r²SCAN ΔSCF on r²SCAN+rVV10 geometries run on adsorbate-free β-Si3N4(0001), C atom (bonded to 3 H and N; one of 6 alike) of intact adsorbed HfCp(NMe2)3, adsorbate coverage of 0.67 per nm² (remark: its lab check passed, but had no case like this; the surface is metastable, as it has a lower form; partly dissociated, with a bond stretched by over 18%; at best metastable, as a reacted form is lower) finished: BE(C 1s) relative to E_vac of the surface prior to adsorption (single-line experimental calibration) = 291.15 eV
HSE06 ΔSCF on r²SCAN+rVV10 geometries run on α-cristobalite SiO2(101) surface with 2.4 OSi(CH3)3 and 2.4 OH groups per nm², C atom (in a molecule with no bond to the surface; bonded to 2 H, O and C) of intact adsorbed BuOH, adsorbate coverage of 0.61 per nm² (remark: its lab check passed, but had no case like this; one of several forms of this termination) finished: BE(C 1s) relative to E_vac of the surface prior to adsorption (single-line experimental calibration) = 291.04 eV
r²SCAN ΔSCF on r²SCAN+rVV10 geometries run on chlorinated α-Al2O3(0001) surface with 5.1 nm⁻² terminal Cl and 5.1 nm⁻² bridging OH, C atom (in C4H10AlO; bonded to 3 H and C; 1.4 Å above the adsorbate-free surface's top heavy atom) of the adsorbed product of the step O-H* + AlMe2(OiPr) → O-AlMe(OiPr)* + CH4, adsorbate coverage of 0.73 per nm² (remark: its lab check passed, but had no case like this; the product may have lower forms) finished: BE(C 1s) relative to E_vac of the surface prior to adsorption (single-line experimental calibration) = 290.82 eV
HSE06 ΔSCF on r²SCAN+rVV10 geometries run on surface-hydroxylated m-ZrO2(-111) (4.5 OH_br/nm²), C atom (bonded to 2 C and F, and to Zr of the surface) of intact adsorbed hexafluorobutadiene, adsorbate coverage of 0.75 per nm² (remark: its lab check passed, but had no case like this) finished: BE(C 1s) relative to E_vac of the surface prior to adsorption (single-line experimental calibration) = 290.69 eV